DFT results

We ran r2SCAN+rVV10 on LiNbO3-type ZnSnO3 (space group R3c) and found that its magnetization M is 0.0 μ_B/atom.

When Sr₃Ca (space group Pm3̄m) is calculated with DFT (r2SCAN), the magnetization M is 0.2 μ_B/atom.

When Ca₄AsCl₅ (space group R3̄m) is calculated with DFT (r2SCAN), the magnetization M is 0.0 μ_B/atom.

We ran DFT (r2SCAN) on W₄Cr (space group I4/m) and found that its magnetization M is 0.0 μ_B/atom.

We ran rev-vdW-DF2 on PbSe (lead monoselenide) (space group Cmcm) and found that its magnetization M is 0.0 μ_B/atom.

When SrHg₃Ge (space group I4mm) is calculated with DFT (r2SCAN), the magnetization M is 0.0 μ_B/atom.

When TlFeS₂ (space group P4₂/mmc) is calculated with r2SCAN+rVV10, the magnetization M is 0.0 μ_B/atom.

When Sc₃AuBe₃Si₂ (space group Cmcm) is calculated with DFT (r2SCAN), the magnetization M is 0.0 μ_B/atom.

We ran DFT (r2SCAN) on TcO3 (space group Pm-3m) and found that its magnetization M is 0.0 μ_B/atom.

When Th3P4-type La₃S₄ is calculated with r2SCAN+rVV10, the magnetization M is 0.0 μ_B/atom.

When YCoSi₂ (space group Cmcm) is calculated with DFT (r2SCAN), the magnetization M is 0.0 μ_B/atom.

We ran r2SCAN+rVV10 on SiO₂ (silicon(IV) oxide) (space group P2₁/c) and found that its magnetization M is 0.0 μ_B/atom.

When CoSb (cobalt monoantimonide) (space group P6/mmm) is calculated with DFT (r2SCAN), the magnetization M is 0.0 μ_B/atom.

When ScAl2B4 (space group Immm) is calculated with DFT-PBEsol, the magnetization M is 0.0 μ_B/atom.

When ZrAl4C4 (space group P-3m1) is calculated with DFT (r2SCAN), the magnetization M is 0.0 μ_B/atom.

When CaZnGe (space group P6̄m2) is calculated with DFT (r2SCAN), the magnetization M is 0.0 μ_B/atom.

When Li₂WO₄·H₂O (space group P1) is calculated with DFT-PBEsol, the magnetization M is 0.0 μ_B/atom.

When Ga₃SbSe₂Br₂ (space group Imm2) is calculated with hybrid DFT (HSE06), the magnetization M is 0.0 μ_B/atom.

We ran DFT (r2SCAN) on Ru₂BeSi (space group Fm3̄m) and found that its magnetization M is 0.0 μ_B/atom.

When Ba₂HgAs₂ (space group Cmc2₁) is calculated with r2SCAN+rVV10, the magnetization M is 0.0 μ_B/atom.

We ran r2SCAN+rVV10 on Cs₄BeP₂ (space group R3̄m) and found that its magnetization M is 0.0 μ_B/atom.

We ran r2SCAN+rVV10 on RbSbB₆O₁₂ (space group R3̄) and found that its magnetization M is 0.0 μ_B/atom.

We ran DFT (r2SCAN) on V₆ReGa (space group Pm3̄) and found that its magnetization M is 0.0 μ_B/atom.

When Li₅MgSn₂ (space group I4̄2d) is calculated with DFT (r2SCAN), the magnetization M is 0.0 μ_B/atom.